Computed values

According to r²SCAN, monoclinic Ni2PtPdSi4 (Pm) (+4.5% uniaxial strain along [010], other dimensions held) has a near-Fermi-level density of states (DOS, window half-width ≈ 0.2 eV) of 0.252 states/eV per atom, a strain energy per atom of 18.38 meV per atom and a uniaxial stress (tension positive) of 9.496 GPa.